Computed values

InGaZnO$_{4}$ with an amorphous structure, O atom (neighbours Ga at 1.82 Å (which has 4 O), Zn at 1.91 Å (4 O), In at 2.27 Å (6 O); 1.47 Å from the defect) at an O vacancy (charge +2; the missing O was bonded to 1 In and 2 Ga; nearest metals Ga at 1.9 Å, Ga at 2.2 Å, In at 2.3 Å, Zn at 2.8 Å and Zn at 2.9 Å), 1 eV smearing, energy calibration from the experimental ZnO peak position / r2SCAN with half a core hole (remark: such values missed their lab check; a learned potential made the glass) / O K-edge absorption onset at a cross section of 0.25 Mb: 531.75 eV / center of gravity of the O K-edge absorption from 528 to 548 eV: 538.60 eV / O K-edge XAS peak position (1st of 3 peaks): 534.4 eV / O K-edge NEXAFS peak energy (2nd peak out of 3): 537.2 eV / O K-edge absorption peak energy (3rd of 3 peaks): 540.8 eV
amorphous mixed oxide of indium, gallium and zinc in the atomic proportions 2:1:1, O atom (neighbours Zn at 1.92 Å (which has 4 O), In at 2.03 Å (6 O), In at 2.13 Å (6 O); 3.4 Å from the defect) at an O vacancy (charge 0; the missing O was bonded to 2 In and 2 Zn; nearest metals In at 1.3 Å, In at 1.8 Å, Zn at 2.3 Å, Zn at 2.7 Å and Ga at 3.5 Å), 1 eV smearing, energy calibration from the experimental ZnO peak position / r2SCAN with a full core hole (remark: such values missed their lab check; a learned potential made the glass; includes a lasting rearrangement of the glass) / O K-edge absorption onset at a cross section of 0.25 Mb: 531.52 eV / center of gravity of the O K-edge absorption from 528 to 548 eV: 538.41 eV / O K-edge XAS peak position (1st of 3 peaks): 533.3 eV / O K-edge NEXAFS peak energy (2nd peak out of 3): 539.1 eV / O K-edge absorption peak energy (3rd of 3 peaks): 544.9 eV